Crystal & Symmetry & Case & Method & Remark & m$_{e}$* [m_e] \\
\hline
tetragonal carbon tetrachloride & I$\bar{4}$2m, tetragonal & - & r2SCAN+D3(BJ) & - & 1.59 \\
triclinic C$_{18}$H$_{10}$F$_{3}$NO$_{6}$S$_{4}$ & P$\bar{1}$, triclinic & P = 2 GPa & HSE06+D3(BJ) & doubtful: the cell isn't fully relaxed & 6.47 \\
h-boron nitride & - & - & non-SCC DFTB+LJ (tight binding) & - & 0.56 \\
monoclinic MgCuInTe$_{3}$ & Cm, monoclinic & - & DFT (LDA) & - & 0.07 \\
orthorhombic FeC$_{4}$O$_{4}$ & Ibam, orthorhombic & at the lattice parameters of RuC$_{4}$O$_{4}$ & rev-vdW-DF2 & doubtful & 6.94 \\
NaTaF6 & P42/mcm & +2.25% shear strain between [001] and [110] & DFT-PBEsol & doubtful & 6.39 \\
rhombohedral magnesium cyanamide & R$\bar{3}$m, rhombohedral & under uniaxial strain of -3% in the [0001] direction, other dimensions fixed & vdW-DF-cx & - & 0.96 \\
orthorhombic carbon dioxide & Pnma, orthorhombic & P = 1 GPa & rev-vdW-DF2 & - & 0.82 \\
trigonal ZrMo$_{2}$Se$_{8}$ & P$\bar{3}$m1, trigonal & - & r2SCAN+D3(BJ) & - & 0.72 \\
Al7P4Sb3 & R3 & -3% biaxial strain in the (11-20) plane & SG4 & - & 0.30 \\
orthorhombic bromine & Cmce, orthorhombic & - & DFT (LDA) & - & 0.87 \\
orthorhombic B$_{5}$NPAs$_{3}$ & Imm2, orthorhombic & - & DFT-PBEsol & doubtful: the gap is so narrow that the bands may be inverted & 0.30 \\
CsRb3Pd2H8 & P-4 & - & DFT (LDA) & - & 1.01 \\
tetragonal Tl$_{2}$GaAl$_{2}$N$_{5}$ & I$\bar{4}$m2, tetragonal & - & mBJ & - & 0.12 \\
WSO6 & Cmmm & - & DFT-PBEsol & - & 0.56 \\
trigonal RbZnCoH$_{6}$ & P312, trigonal & - & HSEsol & - & 1.90 \\
Be3HgS4 & P-43m & - & MS-PBEl & - & 0.22 \\
monoclinic C$_{2}$H$_{8}$MgN$_{2}$O$_{4}$S$_{2}$ & P2$_{1}$/c, monoclinic & P = 4 GPa & rVV10 & - & 0.84 \\
trigonal TlSnGaF$_{6}$ & P3, trigonal & - & r2SCAN+rVV10 & - & 0.72 \\
monoclinic C$_{2}$H$_{6}$Se$_{6}$ & P2$_{1}$/c, monoclinic & -0.5% [010] uniaxial strain & r2SCAN+D3(BJ) & - & 1.43 \\
PbZnTe2 & R3m & - & rSCAN & doubtful & 0.18 \\
monoclinic C$_{8}$H$_{2}$F$_{4}$Se$_{4}$ & C2/m, monoclinic & P = 4.5 GPa & DFT (LDA) & - & 1.70 \\
Na2AgTlF6 & R3 & -3% biaxial strain in the (11-20) plane & DFT (r2SCAN) & - & 0.61 \\
rhombohedral Al$_{2}$B$_{3}$P$_{4}$As & R3m, rhombohedral & - & DFT-PBEsol & doubtful: the gap is so narrow that the bands may be inverted & 0.37 \\